Calculated properties

B₂Pa [P6/mmm, no. 191]
functional: PBEsol, quasi-harmonic to first order
average linear thermal expansion coefficient at room temperature (PBEsol): 5.4 10⁻⁶/K
average linear thermal expansion coefficient from 300 to 1000 K calculated with PBEsol: 7.2 10⁻⁶/K
average Grüneisen parameter at room temperature (PBEsol): 1.27

hexagonal InGaO3 [P63/mmc], start: r²SCAN
functional: G0W0@r2SCAN
lowest direct QP gap from one-shot GW starting from r2SCAN: 3.94 eV
smallest vertical gap minus band gap by single-shot GW on r2SCAN orbitals: 0.29 eV
experimental value: InGaO3 (β-Ga2O3 type, C2/m): band gap = 3.3 eV (approximate)

CaIn2Te [P4/mmm]
functional: DFT (PBEsol)
magnetization M: 0.00 μB/atom

As₂CuLiTh [P3m1, no. 156]
functional: r2SCAN meta-GGA
cell volume per atom: 20.7 A^3/atom